HSE06 on r²SCAN+rVV10 geometries predicts that B-doped wurtzite AlN with B on 16.7% of cation sites (uniform switching path through layered-hexagonal, (0001) film, ε$_{biax}$ = -1%, one quasirandom Al$_{40}$B$_{8}$N$_{48}$ cell) (remark: not checked against measurements) has a switching barrier E$_{b}$ of 398.2 meV per formula unit.
r²SCAN predicts that Na and Al co-doped wurtzite ZnO (4.17% and 4.17% of cation sites, respectively) (unstressed single-domain crystal, disorder represented by a single Zn$_{44}$Na$_{2}$Al$_{2}$O$_{48}$ quasirandom cell) (remark: not checked against measurements) has a piezoelectric stress coefficient e$_{33}$ of 1.23 C m⁻², a piezoelectric stress coefficient e$_{31}$ of -0.61 C m⁻², a piezoelectric stress coefficient e$_{15}$ of -0.48 C m⁻² and an e$_{31}$,f of -1.24 C m⁻².